According to HSEsol, a nanosheet of CrMoO₆ has a calculated minimum direct band gap of 2.807 eV.
At the DFT-LDA level, orthorhombic BiCuH₄ in Cmmm, No. 65 (at 2 GPa) shows a V/N of 10.2 A^3/atom.